First-principles data

trigonal RbFrSeO$_{3}$ (P$\bar{3}$m1); r²SCAN; ⟨V$_{Bader}$⟩(Fr) 39.4 Å^3; ⟨V$_{Bader}$⟩(Rb) 26.2 Å^3; ⟨V$_{Bader}$⟩(Se) 20.4 Å^3; ⟨V$_{Bader}$⟩(O) 18.0 Å^3
Ca2ScS3 (P-3m1); r²SCAN; n(Sc 3d) per atom summed over filled states 1.8; n(S 3p) per atom summed over filled states 5.2; mean energy of the filled sulfur 3p states measured from the Fermi level -4.73 eV
Ba2NpSbS6 (P4/mmm); HSE; calculated energy gap 0.0 eV
LaBi3V4O16 (C222); r²SCAN; formation energy relative to the convex hull 3 meV atom⁻¹; atomization energy per atom 5.53 eV/atom; density ρ 5.83 g cm⁻³; E$_{form}$ (SOC) -2.333 eV/atom